SrPdAs [P63/mmc] / r²SCAN (remark: doubtful: it includes the strain energy of another functional's geometry) / E_f: -1.08 eV atom⁻¹
tetragonal CuGeSr [P4/nmm], neutral vacant Cu site (Va_Cu), 24 atoms per supercell, pure elements as reference / PBEsol / formation enthalpy: 0.90 eV
monoclinic Cu3LaP2 [C2/m], (100)-oriented surface, thickness t = 19.8 Å / HSE06 / WF: 3.45 eV
rhombohedral CoNi [R-3m], Cu-for-Co substitution (Cu_Co), 12.5% Cu-doped / r²SCAN / DOS near EF (about ±0.4 eV): 0.996 states/eV per atom / near-EF spin polarization: -70.87 % / net spin magnetisation per cell: 18.63 Bohr magnetons / maximum atom-resolved spin moment: 1.940 Bohr magnetons
monoclinic Pb7S4Se3 [Cm], Au-for-Pb substitution (Au_Pb) (site 7 of 7), 1-in-21 replacement / r²SCAN+rVV10 (remark: doubtful: it includes the strain energy of another functional's geometry) / substitution energy E_sub: 2.34 eV
Y5PdCu4 [P4/mmm], (110) surface, 9.7 Å film / r²SCAN / average nearest-neighbor distance: 2.821 Å / film thickness measured between the outermost atomic centers: 7.594 Å / shortest interatomic distance: 2.799 Å
La2ZnPtO6 [R-3] / SevenNet-0 (machine-learned potential) / average volume per atom: 12.9 A^3/atom
TiPtS3Se [Cm], neutral Pt vacancy, 36-atom cell, from the pure elements / rVV10 / formation enthalpy: 2.58 eV
monoclinic Ga2In5Sn4 [C2/m] / MS-B86bl / DOS near EF (about ±0.4 eV): 0.450 states/eV per atom
orthorhombic indium bismuthide [Cmce], neutral In self-interstitial (In_i), 32-atom supercell / WC / DOS near EF (about ±0.4 eV): 0.510 states/eV per atom
trigonal GaHKP [P3m1] / r²SCAN+D3(BJ)-ATM / ε(0): 8.8
rhombohedral GaLuO3 [R-3c] / r²SCAN+D3(BJ)-ATM / hole effective mass mh* harmonically averaged over directions: 1.444 m0 / largest normal-mode wavenumber at the simulation cell's Brillouin-zone center: 737.7 cm^-1
trigonal Cu2LiP2Yb [P-3m1], (10-10)-oriented surface, thickness t = 13.6 Å / MS0 / WF: 4.40 eV
triclinic As10P2Ru4Y [P1] / r²SCAN / ρ: 7.175 g/cm3 / average nearest-neighbor distance: 2.446 Å / lattice constant a: 7.300 Å / length of lattice vector b: 7.315 Å / lattice parameter c: 7.316 Å / average distance between P and its 4 nearest neighbours: 2.421 Å
hexagonal Al3Zn4 [P63/m], (0001)-oriented surface, thickness t = 6.9 Å / r²SCAN / surface energy σ: 0.58 J m⁻²
orthorhombic Cd2S3Se2Zn3 [Imm2], (100)-oriented surface, thickness t = 4.0 Å / r²SCAN / surface energy σ: 0.37 J m⁻²